harmonic transition-state theory on r²SCAN+rVV10//rev-vdW-DF2 run on F transfer to the surface (MoF6* → MoF5* + F*) on the Si-terminated (112) slab of tetragonal MoSi2 with a preadsorbed Cl layer of 6.5 atoms nm⁻², supercell area of 1.24 nm² (remark: the same calculation in rev-vdW-DF2 missed its lab check on clean surfaces' barriers; the surface itself rearranges; the layer rearranges into a higher form than its reference, and a lower one may exist; may include a further rebuilding of the surface; may be too fast, as any rise to the separated fragments isn't counted) finished: log10 kf(200 °C) in s⁻¹ = 10.0, log10 kf(300 °C) in s⁻¹ = 10.4, log10 kf(400 °C) in s⁻¹ = 10.7
harmonic transition-state theory on optB88-vdW//rev-vdW-DF2 run on the reaction AlH(CH3)2Cl* + Cu* → Al(CH3)2Cl* + CuH* on Al/Cu-terminated θ-CuAl2(101) (remark: the same calculation in rev-vdW-DF2 missed its lab check on barriers; a bond is so stretched that an adsorbate may be little more than its pieces; the saddle has no imaginary mode on a rigid slab) finished: log10 k_fwd (s⁻¹ per site, unit coverages) at 200 °C = 9.3, log10 k_fwd (s⁻¹ per site, unit coverages) at 300 °C = 9.9, log10 k_fwd (s⁻¹ per site, unit coverages) at 400 °C = 10.3
harmonic transition-state theory on r²SCAN+rVV10//rev-vdW-DF2 run on the reaction Rh(CH2CHCH2)3* → Rh(CH2CHCH2)2(CH2CHCH)* + H* on Rh(211) precovered with 2.2 CH2CHCH2 per nm², 1.78 nm² cell (remark: the same calculation in rev-vdW-DF2 missed its lab check on clean surfaces' barriers; the slab's lower magnetic state isn't used; may be too fast, as any rise to the separated fragments isn't counted) finished: log10 kf(200 °C) in s⁻¹ = 10.2, log10 kf(300 °C) in s⁻¹ = 10.7, log10 kf(400 °C) in s⁻¹ = 11.1, base-10 logarithm of the reaction probability per incident gas molecule at 300 °C, if not blocked by the layer = 0.0
harmonic transition-state theory on optB88-vdW//rev-vdW-DF2 run on carbon-depositing step COH* → OH* + C* on the (100) face of iridium (remark: the same calculation in rev-vdW-DF2 missed its lab check on barriers) finished: log10 kf(200 °C) in s⁻¹ = -1.3, log10 kf(300 °C) in s⁻¹ = 1.1, log10 kf(400 °C) in s⁻¹ = 2.8, log10 of the reverse rate constant in s⁻¹ at 300 °C, per site at unit coverages = 0.0
harmonic transition-state theory on optB88-vdW//rev-vdW-DF2 run on reaction Ni(CH2CHCH2)(Cp)* → Ni(CH2CHCH)(Cp)* + H* on Ni/Si-terminated NiSi(111) precovered with 1.7 CH2CHCH2 per nm², supercell area of 1.16 nm² (remark: the same calculation in rev-vdW-DF2 missed its lab check on clean surfaces' barriers; may be too fast, as any rise to the separated fragments isn't counted) finished: log10 kf(200 °C) in s⁻¹ = 1.9, log10 kf(300 °C) in s⁻¹ = 3.9, log10 kf(400 °C) in s⁻¹ = 5.3, base-10 logarithm of the reaction probability per incident gas molecule at 300 °C, if not blocked by the layer = 0.0
harmonic transition-state theory on optB88-vdW//rev-vdW-DF2 run on H loss from SiH4* to give SiH3* and H* on the Si-terminated (110) facet of Mo3Si already carrying 8.9 Si adatoms per nm², supercell area of 1.35 nm² (remark: the same calculation in rev-vdW-DF2 missed its lab check on clean surfaces' barriers) finished: log10 kf(200 °C) in s⁻¹ = 5.4, log10 kf(300 °C) in s⁻¹ = 6.4, log10 kf(400 °C) in s⁻¹ = 7.1, log10 of the reverse rate constant in s⁻¹ at 300 °C, per site at unit coverages = 0.7, log10 of the reactive sticking coefficient at 300 °C = -4.4
harmonic transition-state theory on rev-vdW-DF2 run on reaction Hf(CH3O)(MeCp)2(CH3)* + H* → Hf(MeCp)2(CH3)* + CH3OH* on Hf/N-terminated HfN(100) (remark: this method missed its lab check on barriers; the barrier may be far too high, as the path may not begin at the reactant's lowest pose) finished: log10 k_fwd (s⁻¹ per site, unit coverages) at 200 °C = -16.5, log10 k_fwd (s⁻¹ per site, unit coverages) at 300 °C = -11.5, log10 k_fwd (s⁻¹ per site, unit coverages) at 400 °C = -8.0, log10 of the reverse rate constant in s⁻¹ at 300 °C, per site at unit coverages = 4.4
harmonic transition-state theory on r²SCAN+rVV10//rev-vdW-DF2 run on elementary step AlH(CH3)2* + NiCl2* → AlH(CH3)2Cl* + NiCl* on Al-terminated NiAl(100) (remark: the same calculation in rev-vdW-DF2 missed its lab check on barriers) finished: log10 k_fwd (s⁻¹ per site, unit coverages) at 200 °C = 8.2, log10 k_fwd (s⁻¹ per site, unit coverages) at 300 °C = 8.9, log10 k_fwd (s⁻¹ per site, unit coverages) at 400 °C = 9.4
harmonic transition-state theory on rev-vdW-DF2 run on bond scission of adsorbed CH3CHCH2N(CH3)CH3 that gives CH3CHCH2* and N(CH3)2* on the Al-terminated (10-11) surface of Ni2Al3 (remark: this method missed its lab check on barriers) finished: log10 kf(200 °C) in s⁻¹ = 3.1, log10 kf(300 °C) in s⁻¹ = 5.2, log10 kf(400 °C) in s⁻¹ = 6.7, log10 of the reverse rate constant in s⁻¹ at 300 °C, per site at unit coverages = -4.4
harmonic transition-state theory on RPBE//rev-vdW-DF2 run on reaction Ru(MeCp)2* → Ru(MeCp)* + (MeCp)* on Ru(0001) precovered with 1.3 (MeCp) per nm², supercell area of 1.59 nm² (remark: DFT didn't follow the whole path; may be too fast, as any rise to the separated fragments isn't counted; the reactant is unbound in this method, so this means little) finished: log10 kf(200 °C) in s⁻¹ = -3.2, log10 kf(300 °C) in s⁻¹ = -0.3, log10 kf(400 °C) in s⁻¹ = 1.7
harmonic transition-state theory on optB88-vdW//rev-vdW-DF2 run on reaction Co(acac)3* → Co(acac)2* + acac* on Co/Si-terminated CoSi(100) precovered with 2.6 CH3 per nm², 1.56 nm² cell, acac: acetylacetonate (remark: the same calculation in rev-vdW-DF2 missed its lab check on clean surfaces' barriers; the surface itself rearranges; DFT didn't follow the whole path; an earlier saddle may be higher; may be too fast, as any rise to the separated fragments isn't counted) finished: log10 kf(200 °C) in s⁻¹ = 0.2, log10 kf(300 °C) in s⁻¹ = 2.3, log10 kf(400 °C) in s⁻¹ = 3.8
harmonic transition-state theory on optB88-vdW//rev-vdW-DF2 run on reaction MoCp2* + H* → Mo(Cp)* + CpH* on Mo(321) (remark: the same calculation in rev-vdW-DF2 missed its lab check on barriers; an adsorbate's ring lies on the surface, and has nearly left its metal; the saddle is only one stage's, and another may be higher; the barrier may be far too high, as the path may not begin at the reactant's lowest pose; DFT didn't follow the whole path; the saddle is mainly another motion than the bond's breaking) finished: log10 k_fwd (s⁻¹ per site, unit coverages) at 200 °C = -2.4, log10 k_fwd (s⁻¹ per site, unit coverages) at 300 °C = 0.3, log10 k_fwd (s⁻¹ per site, unit coverages) at 400 °C = 2.2
harmonic transition-state theory on RPBE//rev-vdW-DF2 run on CHC(C)NH2* → CHC(C)NH* + H* on Co/Si-terminated CoSi2(110) finished: log10 kf(200 °C) in s⁻¹ = 1.9, log10 kf(300 °C) in s⁻¹ = 3.6, log10 kf(400 °C) in s⁻¹ = 4.9, log10 of the reverse rate constant in s⁻¹ at 300 °C, per site at unit coverages = 2.4
harmonic transition-state theory on rev-vdW-DF2 run on the reaction Si3H8* → SiH3SiHSiH3* + H* on Si-terminated NiSi2(111) precovered with 5.2 CH2CHCH2 per nm², 1.15 nm² cell (remark: this method missed its lab check on clean surfaces' barriers; the surface itself rearranges; the layer has a lower arrangement that the search missed; the layer rearranges into a lower form than its reference; the search may have missed a lower arrangement of the layer; the barrier may be too low, as DFT didn't follow the whole path) finished: log10 kf(200 °C) in s⁻¹ = -3.4, log10 kf(300 °C) in s⁻¹ = -0.8, log10 kf(400 °C) in s⁻¹ = 0.9, log10 of the reverse rate constant in s⁻¹ at 300 °C, per site at unit coverages = 5.0
harmonic transition-state theory on rev-vdW-DF2 run on reaction ScCl3* + H* → ScCl2* + HCl* on Sc/Si-terminated ScSi(010) (axes c < a < b) (remark: this method missed its lab check on barriers; freeing the products takes more than this barrier; the path's real top is probably higher; only an estimate, as no saddle converged; a reactant or product has no intact minimum) finished: log10 k_fwd (s⁻¹ per site, unit coverages) at 200 °C = -19.1, log10 k_fwd (s⁻¹ per site, unit coverages) at 300 °C = -13.1, log10 k_fwd (s⁻¹ per site, unit coverages) at 400 °C = -8.9
harmonic transition-state theory on optB88-vdW//rev-vdW-DF2 run on SiCl3CH3* → SiCl2CH3* + Cl* on the Si/Ti-terminated C54-TiSi2(131) surface (lattice parameters a < b < c) (remark: the same calculation in rev-vdW-DF2 missed its lab check on barriers) finished: log10 kf(200 °C) in s⁻¹ = 9.7, log10 kf(300 °C) in s⁻¹ = 10.2, log10 kf(400 °C) in s⁻¹ = 10.5, log10 of the reverse rate constant in s⁻¹ at 300 °C, per site at unit coverages = -8.5, log10 of the reactive sticking coefficient at 300 °C = 0.0
harmonic transition-state theory on rev-vdW-DF2 run on elementary step CHCC* → CH* + C2* on Ti5Si3(0001) with mixed Si/Ti termination (remark: this method missed its lab check on barriers; the program warned about an electronic state) finished: log10 kf(200 °C) in s⁻¹ = -1.8, log10 kf(300 °C) in s⁻¹ = 0.8, log10 kf(400 °C) in s⁻¹ = 2.7
harmonic transition-state theory on optB88-vdW//rev-vdW-DF2 run on the reaction Si(CH3)3(OC(CH3)(CHC(CH3)(O)))* → acac* + Si(CH3)3* on Pt(111), acac: acetylacetonate (remark: the same calculation in rev-vdW-DF2 missed its lab check on barriers) finished: log10 kf(200 °C) in s⁻¹ = -2.2, log10 kf(300 °C) in s⁻¹ = 0.2, log10 kf(400 °C) in s⁻¹ = 1.9, log10 of the reverse rate constant in s⁻¹ at 300 °C, per site at unit coverages = 1.0, log10 of the reactive sticking coefficient at 300 °C = -3.4
harmonic transition-state theory on RPBE//rev-vdW-DF2 run on AlH3(N(CH3)3)(ads) → AlH2(N(CH3)3)(ads) + H(ads) on RuAl(110) (Al/Ru-terminated) (remark: it probably has a faster way to split) finished: log10 kf(200 °C) in s⁻¹ = 12.8, log10 kf(300 °C) in s⁻¹ = 12.9, log10 kf(400 °C) in s⁻¹ = 13.0, log10 of the reverse rate constant in s⁻¹ at 300 °C, per site at unit coverages = 10.0, log10 of the reactive sticking coefficient at 300 °C = 0.0
harmonic transition-state theory on r²SCAN+rVV10//rev-vdW-DF2 run on reaction Al(CH3CH(CH2)CH3)(N(CH3)2)* → Al(CH3CH(CH2)CH3)* + N(CH3)2* on Al-terminated D023-ZrAl3(110) (remark: the same calculation in rev-vdW-DF2 missed its lab check on barriers) finished: log10 kf(200 °C) in s⁻¹ = 5.3, log10 kf(300 °C) in s⁻¹ = 6.8, log10 kf(400 °C) in s⁻¹ = 7.8, log10 of the reverse rate constant in s⁻¹ at 300 °C, per site at unit coverages = 6.0
harmonic transition-state theory on rev-vdW-DF2 run on MoBr4* → MoBr3* + Br* on the Si-terminated Mo5Si3(110) surface (remark: this method missed its lab check on barriers; it probably has a faster way to split; no saddle was found on the path) finished: log10 kf(200 °C) in s⁻¹ = 9.0, log10 kf(300 °C) in s⁻¹ = 9.8, log10 kf(400 °C) in s⁻¹ = 10.3, log10 of the reverse rate constant in s⁻¹ at 300 °C, per site at unit coverages = -9.1, log10 of the reactive sticking coefficient at 300 °C = 0.0
harmonic transition-state theory on optB88-vdW//rev-vdW-DF2 run on reaction SiH3N(CH3)2* → N(CH3)2* + SiH3* on Si-terminated PtSi(011) (axes b < a < c) precovered with 3.8 CH2CHCH2 per nm², supercell area of 1.58 nm² (remark: the same calculation in rev-vdW-DF2 missed its lab check on clean surfaces' barriers; may be too fast, as any rise to the separated fragments isn't counted) finished: log10 kf(200 °C) in s⁻¹ = 6.1, log10 kf(300 °C) in s⁻¹ = 6.7, log10 kf(400 °C) in s⁻¹ = 7.2